Calculated properties

DFT-r2SCAN gives CrNbN2 [Fd-3m] a net magnetic moment μ of 0.59 μ_B/atom. DFT-PBE predicts that CuCoPtNi [Pmmm] (-1.5% (100) biaxial strain) has a net magnetic moment μ of 0.64 μ_B/atom.